According to rVV10, neutral copper in an interstitial position in ZrTa2Pt2Se10 (P3m1) (periodic cell with 45 atoms) has a density of states N(E) averaged over approximately EF ± 0.4 eV of 0.303 states/eV per atom. According to DFT (PBEsol), SrRh2P2 (I4/mmm) has a density of states N(E) averaged over approximately EF ± 0.4 eV of 0.635 states/eV per atom. At the r²SCAN+rVV10 level, a neutral tellurium self-interstitial in TaMo3Se4Te4 (P1) (periodic cell with 24 atoms) (remark: doubtful: the cells may differ in a second way, such as a distortion that only some of them made, so their differences needn't come from the stated change) shows a density of states N(E) averaged over approximately EF ± 0.4 eV of 0.233 states/eV per atom. At the r2SCAN meta-GGA level, cobalt at the manganese position in MnGaGe (P4/nmm) (substitution level 1/8) shows a density of states N(E) averaged over approximately EF ± 0.4 eV of 0.435 states/eV per atom, a spin polarization ratio near the Fermi energy of -24.70 %, a cell spin magnetic moment of 23.82 Bohr magnetons and a highest spin magnetic moment among all atomic sites of 3.430 Bohr magnetons. According to r²SCAN-L, tantalum at the vanadium position (next to 8 Mo and 6 V) in VMo (Pmmn) (with 12.5% tantalum) has a density of states N(E) averaged over approximately EF ± 0.4 eV of 0.882 states/eV per atom. At the r2SCAN meta-GGA level, titanium at the tantalum position (site 1 of 2) in Ta4Cr3C7 (R3) (substitution level 1/8) (remark: doubtful: two programs disagree under PBEsol) shows a density of states N(E) averaged over approximately EF ± 0.4 eV of 0.287 states/eV per atom and a cell spin magnetic moment of 14.66 Bohr magnetons. According to r²SCAN+rVV10, HfNi3Ge2 (P63/mmc) has a density of states N(E) averaged over approximately EF ± 0.4 eV of 0.553 states/eV per atom. At the DFT (PBEsol) level, Zr5S4 (I4/m) (remark: doubtful: the average over energy may be far from the value at the Fermi level itself, and can even change the other way) shows a density of states N(E) averaged over approximately EF ± 0.4 eV of 0.656 states/eV per atom. According to DFT (PBEsol), Mg6Sc6Zr2Ti (Fmmm) has a density of states N(E) averaged over approximately EF ± 0.4 eV of 0.914 states/eV per atom and a Mg2Sc2Zr–Mg2Sc2Ti mixing energy (I4/mmm endmembers as reference) of 2.769 meV atom⁻¹. At the DFT (PBEsol) level, Ca8Zn6CdIn (Cmmm) shows a density of states N(E) averaged over approximately EF ± 0.4 eV of 0.647 states/eV per atom and a Ca4Zn3In–Ca4Zn3Cd mixing energy (I4/mmm endmembers as reference) of 0.635 meV atom⁻¹. At the DFT-LDA level, chromium at the manganese position in ScMnGe (P4/nmm) (substitution level 1/8) shows a density of states N(E) averaged over approximately EF ± 0.4 eV of 0.912 states/eV per atom, a spin polarization ratio near the Fermi energy of -3.61 %, a cell spin magnetic moment of 13.33 Bohr magnetons and a highest spin magnetic moment among all atomic sites of 2.011 Bohr magnetons. According to r²SCAN+D3(BJ), Ru4Zn2GaGe (P4/mmm) has a density of states N(E) averaged over approximately EF ± 0.4 eV of 0.970 states/eV per atom.